DFT results

formula & space group & case & theory & surface energy [J/m2] \\
\hline
Cu$_2$VO$_3$(PO$_4$) & Cm & (010) surface plane & r2SCAN+U+rVV10 & 0.9 \\
BiZrO$_3$F & P$\bar{1}$ & (10$\bar{1}$) surface plane & r2SCAN+rVV10 & 0.8 \\
Fe$_7$Al$_{12}$ & P$\bar{1}$ & (001) surface plane & r2SCAN meta-GGA & 1.8 \\
ScTeSe4 & C2/m & (110) surface & rev-vdW-DF2 & 0.3 \\